| Crystal | Space group | Case | Theory | Remark | Result |
|---|---|---|---|---|---|
| Ir2HgO6 | P-31m | neutral Ir self-interstitial, 27-site supercell | HSE06 hybrid DFT | doubtful: a missing or small moment may come from starting with too little spin, or none | net spin moment of the cell 3.48 μB; largest spin moment on one atom 0.429 μB |
| hexagonal YGaO3 | P63cm | Cd substituting for Y (site 1 of 2), 1 in 6 | TASK | - | net spin moment of the cell 1 μB; largest spin moment on one atom 0.119 μB |
| chalcopyrite cadmium tin arsenide | I-42d | Sn-site Mo, 1/8 substitution | r2SCAN+rVV10 | - | net spin moment of the cell 2 μB; largest spin moment on one atom 1.385 μB |
| ordered Rb2S0.5Se0.5 | P4/mmm | S-site Cl, 12.5% Cl doping | ωB97X | doubtful | net spin moment of the cell 1 μB |
| sulvanite-type copper vanadium selenide | - | Cu-site Ni, 1/12 substitution | DFT-LDA | doubtful | net spin moment of the cell 0.000 μB; largest spin moment on one atom 0.000 μB |
| Mg3Zn5S5Se3 | Pm | Se-site P (site 3 of 3), 1/6 substitution | DFT-LDA | doubtful: the moment doesn't fit the electron count, so bands are partly filled on this k-mesh | net spin moment of the cell 0.556 μB; largest spin moment on one atom 0.247 μB |
| LaInOSe2 | Aem2 | neutral La vacancy, 30-site supercell | r2SCAN meta-GGA | - | net spin moment of the cell 0.931 μB; largest spin moment on one atom 0.122 μB |
| Fe2Pd9Ni | P4/mmm | neutral Fe vacancy, 48-site supercell | r2SCAN meta-GGA | doubtful | net spin moment of the cell 39.84 μB |
| In2GaAl3N6 | Pm | N-site Si (site 2 of 6), 16.7% Si doping | MGGAC | doubtful | net spin moment of the cell 0.243 μB; largest spin moment on one atom 0.070 μB |
| Zn5SSe2Te2 | I-4m2 | Zn-site Sb (next to 4 Te), 1/15 substitution | r2SCAN+D3(BJ)-ATM | - | net spin moment of the cell 1 μB; largest spin moment on one atom 0.317 μB |
| MnBiVO5 | P-1 | vanadium-site W, 1/4 substitution | optB86b-vdW+U | - | net spin moment of the cell 1 μB; largest spin moment on one atom 4.618 μB |
| zinc-blende AlAs | F-43m | Ir substituting for Al, 1 in 27 | SOGGA11 | doubtful | net spin moment of the cell 0.212 μB; largest spin moment on one atom 0.070 μB |